DFT results

## AlH₂Cl adsorbed on the Al/Rh-terminated RhAl(110) surface
rev-vdW-DF2 results
nearest surface Rh distance from adsorbate Al: 2.41 Å
shortest bond between an Al atom of the adsorbate and an Al atom of the surface: 2.94 Å
nearest surface Rh distance from adsorbate H: 1.65 Å
Al-Cl bond length of the adsorbed species: 2.10 Å
Al-H bond length of the adsorbed species: 2.03 Å

## Al(2,4-pentanedionato)(CH₃)₂ adsorbed on the (211) face of Rh, acac: acetylacetonate
rev-vdW-DF2 results
remark: some starts fell apart, so it may be short-lived
nearest surface Rh distance from adsorbate Al: 2.47 Å
nearest surface Rh distance from adsorbate C: 2.17 Å
nearest surface Rh distance from adsorbate H: 1.98 Å
nearest surface Rh distance from adsorbate O: 2.01 Å
longest Al–C bond in the adsorbed species: 2.30 Å
maximum C–C bond distance in the adsorbate: 1.51 Å